First-principles data

[DFT (PBEsol)] CaPbAl2O5 (Cm): mean distance from the Pb site to its 8 nearest neighbours = 2.616 Å
[r2SCAN meta-GGA] Pb2GeF8 (C2/m): mean distance from the Pb site to its 8 nearest neighbours = 2.579 Å